Simulation summary

| crystal | system | functional | density of states within about 0.2 eV of the Fermi energy [states/eV per atom] | near-E_F spin polarization [%] | maximum spin magnetic moment on a single atom [μB] |
|---|---|---|---|---|---|
| Cu3Au-type VPt3 (311) surface | 7.0 Å thick film | PBEsol | 1.010 | 30.19 | 0.953 |